DFT results

MoWS2Se2 (P-6m2, no. 187) (-0.75% (0001) biaxial strain) was studied in GFN1-xTB (tight binding) (remark: doubtful), where its directionally averaged hole effective mass (harmonic mean) equals 1.087 mₑ.

ordered Hf0.25Zr0.75O2 (Amm2, no. 38) (at 15 gigapascals) was studied in WC, where its directionally averaged hole effective mass (harmonic mean) equals 1.074 mₑ.

Cs3YBr6 (Fm-3m) (at 6 GPa) was studied in PBEsol (remark: doubtful), where its directionally averaged hole effective mass (harmonic mean) equals 0.740 mₑ.

GaAl2Sb3 (Cc, no. 9) was studied in PBEsol, where its directionally averaged hole effective mass (harmonic mean) equals 0.128 mₑ.